Ac<sub>2</sub>GdLaO<sub>6</sub> (C2/m) was studied in r2SCAN meta-GGA, where its mass density equals 8.30 g/cm3.